Simulation summary

Q: What does r²SCAN+rVV10 give for one H2 molecule in organosilicate glass (SiCOH) with CH2 as a quarter of its bridges (modelled as Si32C16O48H32) (at one cell's lowest site, centred 2.73 Å from the nearest atom of the undisturbed glass, closest contact H to H 2.65 Å, at rest) (remark: the glass is a bond-switching model)?
A: The harmonic wavenumber of the guest with the glass held still (highest mode) is 4340 cm-1, the harmonic wavenumber of the guest with the glass held still (2nd highest mode) is 270 cm-1, the harmonic wavenumber of the guest with the glass held still (3rd highest mode) is 220 cm-1, the harmonic wavenumber of the guest with the glass held still (4th highest mode) is 180 cm-1 and the harmonic wavenumber of the guest with the glass held still (5th highest mode) is 130 cm-1.

Task: estimate the ωB97M-V/SMD//B3LYP-D4 result for Ge–Ge oxidation by Cl2(aq) in the GeH2(GeH3)-GeH3 cluster model of Ge (single-step oxidation in 1 M etchant, 3 extra water molecules treated explicitly) (remark: this method missed its lab check).
Answer: electronic energy of the reactant complex relative to the separated reactants -25.9 kJ/mol, electronic energy of the transition state relative to the separated reactants (2 Ge-Cl bonds form, Ge-Ge breaks and Cl-Cl breaks) 48.1 kJ/mol and electronic energy of the product complex relative to the separated reactants -339.3 kJ/mol

Q: What does r²SCAN+rVV10 give for BuNH2 adsorbed on Si(100)-(2×1), with one H on each dimer atom (coverage 0.85 per nm², intact)?
A: The deformation energy of the surface is 0.02 eV, the deformation energy of the adsorbate is 0.01 eV, the interaction energy of the deformed adsorbate and surface is -0.41 eV and the nonlocal dispersion term of the adsorption energy is -0.24 eV.

Q: What does r²SCAN give for the complex formed by H in an interstitial position and a Ga atom occupying an In lattice site in cubic In2O3 (charge +1, C1 symmetry, local vibrational mode: the 2nd highest of 4, a bend or wag of H across its bond to O)?
A: The share of the mode's kinetic energy (on the defect's H) is 0.95, the share of the mode's kinetic energy (on an O 0.98 Å from the defect's H) is 0.03 and the angle of the motion from a ⟨100⟩ direction (for the defect's H) is 27 degrees.

Q: What does r²SCAN+rVV10 give for the etch step *W + *Cl → WCl(g) (the W is an adatom, and takes Cl from the terrace) on W(110) with its terrace covered by 0.9 Cl per nm² (simulation cell with a 1.13 nm² cross-section parallel to the surface) (remark: not checked against measurements; a higher saddle may lie on the way; the open-shell product is less sure)?
A: The overall barrier (largest rise from any state to a later one, desorption included) is 7.18 eV.

Q: What does r²SCAN-D4//ωB97X-D3(BJ) give for HfI4 + SiH3 → HfI3 + SiH3I (abstraction, gas phase) (remark: the same calculation in ωB97M-V missed its lab check on activation energies; the saddle lies below the separated products; a lower saddle may exist; strong spin-orbit coupling is left out)?
A: The activation enthalpy at 298 K (from separated reactants, doublet path) is 46.4 kJ/mol.

Q: What does rev-vdW-DF2 with spin-orbit coupling give for two-layer PtSe2 in antiparallel alignment with one layer translated half the way from AbC AcB to AbC BaC stacking (stacking read from the bottom up, capitals denote anions, electrostatically doped in a symmetric double-gate geometry, carrier temperature 300 K, ions clamped) (remark: not checked against measurements)?
A: The electronic free energy relative to AbC AcB stacking with 3×10¹³ electrons per cm² is 28.52 meV per unit cell.

Task: estimate the PBEsol ΔSCF on r²SCAN+rVV10 geometries result for an O atom (in ClMoO2; bonded to Mo, and to Si of the surface) of reacted MoO2Cl2 (split into ClMoO2 (on Ge and Si) and Cl (on Si)) on Si0.5Ge0.5(100)-p(2×2) (clean, asymmetric-dimer model) (at a coverage of 0.82/nm²) (remark: its lab check passed, but had no case like this; one random arrangement of the alloy; other products may be lower; less sure, as electrons probably drifted into a level that the hole pulls down).
Answer: core-level O 1s binding energy (from the vacuum level of the adsorbate-free surface, calibrated to one measured line) 535.98 eV